With r²SCAN, we obtain for Zn4Li2O5 in I-4, tetragonal a density ρ of 4.95 g/cm³, an energy relative to the most stable decomposition products of 31 meV per atom and a cohesive energy per atom of 3.82 eV/atom.